SnZrTe [No. 129], (001) face by r2SCAN -> surface energy per unit area 0.4 J m-2
Mn2FeC6N6 [No. 162] by HSE06 -> calculated energy gap 4.9 eV